Simulation summary

crystal & space group & system & functional & remark & defect formation enthalpy ΔH_f [eV] \\
\hline
ordered In0.5Ga0.25Al0.25P & Pc, no. 7 & point defect Al_i⁰, 32-atom simulation cell, with respect to the elemental phases & r2SCAN & - & 3.1 \\
InGa6P3Sb4 & Cm & neutral P vacancy (site 1 of 3), 42-atom cell, from the pure elements & r2SCAN & - & 3.0 \\
Ba3MgTaNbO9 & P3m1, no. 156 & point defect Nb_i⁰, 30-atom simulation cell, with respect to the elemental phases & r2SCAN & - & 6.9 \\
Ca3MnNiO6 (calcium manganese nickel oxide) & R-3c, no. 167 & point defect V_Mn⁰, 44-atom simulation cell, with respect to the elemental phases & PBEsol & not the ground state & 7.0 \\
ordered Pt3Ge1.5Si0.5 & C2/m, no. 12 & point defect Ge_Pt⁰ (next to 3 Ge, 5 Pt and 2 Si), 30-atom simulation cell, with respect to the elemental phases & r2SCAN & doubtful & 1.9 \\
intermetallic TiPdNi4 & F-43m, no. 216 & point defect Ti_Pd⁰, 24-atom simulation cell, with respect to the elemental phases & r2SCAN+rVV10 & - & -0.9 \\
LaY2InO (lanthanum yttrium indium oxide) & P4/mmm, no. 123 & point defect V_O⁰, 30-atom simulation cell, with respect to the elemental phases & r2SCAN & - & 6.7 \\
intermetallic U2W & I4/mmm, no. 139 & point defect V_U⁰, 27-atom supercell, W-rich conditions & PBEsol & - & 2.5 \\